We ran DFT (LDA) on frankdicksonite (BaF2) and found that its mean electronic relative permittivity is 2.358. As measured, BaF2 (Fm-3m) has an electronic permittivity of 2.17 (fluorite, 298 K).
When CdZnS2 (P-4m2) (under biaxial strain of +1% in the (110) plane, other dimensions fixed) is calculated with DFT-PBE (remark: doubtful), the mean electronic relative permittivity is 6.164 and the long-wavelength refractive index (mean over directions) is 2.483.
When LaCuOS (P4/nmm) is calculated with DFT (LDA), the mean electronic relative permittivity is 7.694 and the long-wavelength refractive index (mean over directions) is 2.774.
We ran DFT-PBEsol on AgCl (P63mc) (remark: doubtful) and found that its mean electronic relative permittivity is 4.173 and its long-wavelength refractive index (mean over directions) is 2.043. Experimentally, AgCl (Fm-3m) has an electronic permittivity of 3.92 (298 K). Experimentally, AgCl (face centered cubic, Fm-3m) has a refractive index of 2.07 (at 600 nm).